Calculated properties

Q: What does LDA give for ZrPt2S2Se4 (space group P3m1)?
A: The mean density of states in a window of roughly ±0.2 eV centred on EF is 0.134 states/eV per atom.

Task: estimate the LDA result for Rh8PdPt (space group P4/m).
Answer: mean density of states in a window of roughly ±0.2 eV centred on EF 1.521 states/eV per atom

Q: What does r2SCAN give for TiGaSi (space group Cmcm) (at 9 GPa)?
A: The mean density of states in a window of roughly ±0.2 eV centred on EF is 0.451 states/eV per atom.

Q: What does PBEsol give for PtNi2Cu3 (space group P-6m2)?
A: The mean density of states in a window of roughly ±0.2 eV centred on EF is 0.784 states/eV per atom, the GH is 79.12 GPa, the Young's modulus (Voigt–Reuss–Hill average) is 210.5 GPa, the C11 is 358.8 GPa, the C12 is 164.4 GPa and the C13 is 119.7 GPa.

Q: What does r2SCAN give for CuAg (space group P-6m2)?
A: The mean density of states in a window of roughly ±0.2 eV centred on EF is 0.294 states/eV per atom and the ⟨vF⟩ is 11.72 10⁵ m/s.

Task: estimate the LDA (VWN) result for WPtCd (space group P4/nmm) ((001) in-plane biaxial strain of -3%).
Answer: mean density of states in a window of roughly ±0.2 eV centred on EF 0.406 states/eV per atom

Task: estimate the HSE06 result for Co2Sn3 (space group P-3m1) (fixed Co2In3 cell).
Answer: mean density of states in a window of roughly ±0.2 eV centred on EF 0.357 states/eV per atom

Task: estimate the PBEsol result for CaMgIn (space group P4/nmm).
Answer: mean density of states in a window of roughly ±0.2 eV centred on EF 0.445 states/eV per atom

Q: What does vdW-DF-cx+U give for EuMn2Sb2 (space group P-3m1) (remark: not the ground state)?
A: The mean density of states in a window of roughly ±0.2 eV centred on EF is 1.105 states/eV per atom, the degree of spin polarisation around EF is -42.14 % and the largest atomic spin magnetic moment is 6.723 μ_B.

Q: What does r2SCAN give for LaB2C2 (space group I4/mcm)?
A: The mean density of states in a window of roughly ±0.2 eV centred on EF is 0.154 states/eV per atom.

Task: estimate the MS0 result for Sc3As2S (space group P-3m1) ((0001) in-plane biaxial strain of +2.4%).
Answer: mean density of states in a window of roughly ±0.2 eV centred on EF 0.300 states/eV per atom, total energy per atom referenced to zero strain 10.36 meV per atom and mean biaxial stress (tension positive) 3.883 GPa

Task: estimate the HSE06 result for In2Al2PSb3 (space group R3m).
Answer: mean density of states in a window of roughly ±0.2 eV centred on EF 0.022 states/eV per atom